Calculated properties

Formula & Space group & System & Method & Remark & Result \\
\hline
trigonal CuGaTe2 (copper gallium telluride) & P3m1, trigonal & holes & r2SCAN+SOC & The undoped crystal's own electrons and holes change the coefficient by 10 μV/K or more up to 10²⁰ per cm³ at 300 K, up to 10²¹ at 600 K and up to 10²¹ at 900 K, and the second set's often at heavier doping and lower temperature too. Those values, of which some even have their sign reversed, hang on the overlap, and on giving electrons and holes the same relaxation time. r2SCAN can close a real gap & S (300 K, doping 1e+18 cm⁻³) -43 μV K⁻¹; S (300 K, doping 1e+19 cm⁻³) -42 μV K⁻¹; S (300 K, doping 1e+20 cm⁻³) -27 μV K⁻¹; S (300 K, doping 1e+21 cm⁻³) 29 μV K⁻¹ \\
α-PbO2 & Pbcn & - & r2SCAN+SOC & The undoped crystal's own electrons and holes change the coefficient by 10 μV/K or more up to 10²¹ per cm³ at 300 K, up to 10²¹ at 600 K and up to 10²¹ at 900 K, and the second set's often at heavier doping and lower temperature too. Those values, of which some even have their sign reversed, hang on the overlap, and on giving electrons and holes the same relaxation time. r2SCAN can close a real gap & intrinsic carrier concentration n_i at room temperature 2.3e+19 cm⁻³; intrinsic carrier concentration n_i at T = 600 K 6.3e+19 cm⁻³; intrinsic carrier concentration n_i at T = 900 K 1.1e+20 cm⁻³ \\
PbZrO3 & R-3c & holes & HSE06+SOC & - & S (300 K, doping 1e+18 cm⁻³) 553 μV K⁻¹; S (300 K, doping 1e+19 cm⁻³) 356 μV K⁻¹; S (300 K, doping 1e+20 cm⁻³) 171 μV K⁻¹; S (300 K, doping 1e+21 cm⁻³) 53 μV K⁻¹ \\
Be2Si2AsP3 & C2 & electrons & r2SCAN+SOC & - & S (600 K, doping 1e+18 cm⁻³) -525 μV K⁻¹; S (600 K, doping 1e+19 cm⁻³) -332 μV K⁻¹; S (600 K, doping 1e+20 cm⁻³) -172 μV K⁻¹; S (600 K, doping 1e+21 cm⁻³) -72 μV K⁻¹ \\
BiInSeS2 & P21/m & electrons & HSE06+SOC & - & peak τ-scaled power factor σS²/τ at room temperature 3.7 ×10¹⁰ W/(m K² s); peak τ-scaled power factor σS²/τ at 600 K 10 ×10¹⁰ W/(m K² s); peak τ-scaled power factor σS²/τ at 900 K 15 ×10¹⁰ W/(m K² s) \\
Cd4Te3S & Pmn21 & - & r2SCAN+rVV10 & - & single-axis rms displacement u_rms (Cd, 298 K) 0.154 Å; single-axis rms displacement u_rms (Te, 298 K) 0.134 Å; single-axis rms displacement u_rms (S, 298 K) 0.129 Å \\
chopinite Mg3P2O8 & P21/c, monoclinic & - & r2SCAN meta-GGA & - & isochoric specific heat capacity (298 K) 0.797 J/g·K \\
monoclinic Ag3NiF7 (silver nickel fluoride) & C2/m, monoclinic & - & r2SCAN+U & has imaginary modes & largest imaginary phonon frequency -93 cm^-1 \\
La6CrO12 & R-3 & electrons & HSE06+SOC & The electrons are so heavy that they may hop rather than move in bands, which the calculation assumes & peak τ-scaled power factor σS²/τ at room temperature 3.9 ×10¹⁰ W/(m K² s); peak τ-scaled power factor σS²/τ at 600 K 2.8 ×10¹⁰ W/(m K² s); peak τ-scaled power factor σS²/τ at 900 K 2.1 ×10¹⁰ W/(m K² s) \\
cubic AgSc5S8 (silver scandium sulfide) & F-43m, cubic & - & r2SCAN meta-GGA & - & F_vib(50 K) 40 meV atom⁻¹; F_vib(100 K) 37 meV atom⁻¹; F_vib(200 K) 22 meV atom⁻¹; F_vib(298 K) -2 meV atom⁻¹; F_vib(600 K) -119 meV atom⁻¹; F_vib(1000 K) -333 meV atom⁻¹ \\
monoclinic SrTiP2O8 & C2/c, monoclinic & at T = 300 K & r2SCAN meta-GGA & - & κ_L along a 1.9 W/m·K; κ_L along b 3.5 W/m·K; lattice thermal conductivity κ_l in the c direction 2.5 W/m·K \\
β1-UK2F6 & - & at T = 300 K & r2SCAN+U & - & lattice thermal conductivity along the a axis within a single 100 nm grain 1.1 W/m·K; κ_L along b in a single 100 nm grain 1.1 W/m·K; c-axis κ_ph within one 100 nm crystallite 3.1 W/m·K \\